First-principles data

r2SCAN+rVV10 gives BiMn4Se8 in R-3m a resistivity–mean free path product along the worst axis of 62.6 ×10⁻¹⁶ Ω m² and a spin polarization of the current of 100 %. r2SCAN+U predicts that orthorhombic VIn2O5 in Cmcm has a net spin moment of 0.00 Bohr magnetons per atom. r2SCAN gives hexagonal AlIrU in P-62m an atomic volume of 19.0 Å3/atom. r2SCAN predicts that AgV3O8 in P-3m1 has an average electron effective mass of 1.50 m₀. r2SCAN gives tetragonal Rh4HfCa2As3 in P-4m2 an unscreened Drude plasma frequency ħω_p of 2.80 eV, a minimum unscreened ħω_p over polarizations of 2.61 eV, a lowest plasmon frequency of 16.72 eV, a total solar absorptance of an opaque surface of 51 %, a VLT (10 nm film) of 32 % and a spectral width of the indefinite-permittivity range of 0.00 eV. r2SCAN+U+rVV10 gives monoclinic CrFe2Br8 in Cm an electron effective mass along the b axis of 36 m₀ and an electron effective mass me* along the c direction of 48 m₀. r2SCAN gives hexagonal Au3Mg in P6_3/mmc a real dielectric function ε1(633 nm) of -17 and an imaginary part of the dielectric constant at a wavelength of 633 nm of 6.4. r2SCAN gives hexagonal InAg2Y in P6_3/mmc a reflectivity (450 nm) of 45 %, a reflectivity (550 nm) of 48 %, a reflectivity (633 nm) of 44 % and a reflectivity (650 nm) of 43 %.